| Formula | System | Theory | Remark | Result |
|---|---|---|---|---|
| monoclinic (P21/c) ZrO2 with N on 3.12% of the anion sites and H on 3.12% of the anion sites | σ = 0, Zr32O60N2H2 supercell | r2SCAN+rVV10 | - | effective coordination number of Zr 6.7; mean bond length of Zr 2.143 Å; effective coordination number of O 3.4; mean bond length of O 2.143 Å; effective coordination number of N 3.9; mean bond length of N 2.139 Å |
| perovskite SrTiO3 with 1 Zr for Ti in 4 formula units | (001) film at -1% biaxial strain, space group P1 | r2SCAN+rVV10 | not checked against measurements; for one orientation of the dopants | effective coordination number of Zr 6; largest displacement of Zr from its ideal site 0.03 Å; mean bond length of Ti 1.947 Å; shortest bond of Ti 1.849 Å; effective coordination number of Ti 5.8; largest displacement of Ti from its ideal site 0.14 Å |